DFT results

compound, case, theory, remark, vertical ionization potential [eV], IE_ad [eV]
gaseous SnH2Et2, name: diethyldihydridotin, PBE0-D3(BJ)//ωB97X-D3(BJ), not checked against measurements, 9.17, 8.37